PET-OMat-S (machine-learned potential) run on Ta6CN2 (C2/m), +1.2% biaxial strain in the (001) plane finished: E(ε) − E(0) = 3.086 meV/atom, mean in-plane normal stress in the tension-positive convention = 2.825 GPa
PET-OMAD-S (machine-learned potential) run on delafossite-type copper tantalum nitride, -3% uniaxial strain along [1-100], other dimensions held finished: E(ε) − E(0) = 11.82 meV/atom, σ (uniaxial, tension positive) = -10.62 GPa
SevenNet-0 (machine-learned potential) run on Ga4ZnCdO8 (C2/m), -1% biaxial strain in the (001) plane finished: E(ε) − E(0) = 2.105 meV/atom, mean in-plane normal stress in the tension-positive convention = -3.009 GPa
LDA run on ordered Mg0.5Hg0.5S (R3m), -1.6% uniaxial strain along [11-20] finished: E(ε) − E(0) = 0.953 meV/atom, σ (uniaxial, tension positive) = -0.788 GPa
PBE run on ordered Ba0.5Ca0.5Sb2 (Pm), +1.6% biaxial strain in the (001) plane, other dimensions held finished: E(ε) − E(0) = 3.695 meV/atom, mean in-plane normal stress in the tension-positive convention = 1.127 GPa
PBE run on Ba3BPO7 (P6_3mc), +1.5% uniaxial strain along [0001] finished: E(ε) − E(0) = 1.054 meV/atom, σ (uniaxial, tension positive) = 1.332 GPa
PBEsol run on Sn4PbSe5 (I4/mmm), -1.2% biaxial strain in the (001) plane finished: E(ε) − E(0) = 3.930 meV/atom, mean in-plane normal stress in the tension-positive convention = -1.984 GPa
GFN1-xTB (tight binding) run on Ga3In2P4As (Imm2), +1.6% biaxial strain in the (010) plane finished: E(ε) − E(0) = 4.905 meV/atom, mean in-plane normal stress in the tension-positive convention = 2.045 GPa